Compound; Symmetry; Theory; Remark; Result
C₆H₁₈N₈O₆Te₂; #2; r2SCAN+D3(BJ); doubtful: two programs disagree under rVV10; "lattice parameter along the a axis 7.073 Å; b 7.160 Å"
Tl₂LiMnH₆; #164; PBEsol; -; magnetic moment per atom 0.20 Bohr magnetons per atom
TaWHf₂C₄; #12; r²SCAN; -; DOS near E_F (about ±0.2 eV) 0.304 states/eV per atom
wolframite indium tantalate; #13; HSE06; -; "min. O–1NN distance 1.890 Å; maximum distance from O to its first-shell neighbors 2.131 Å"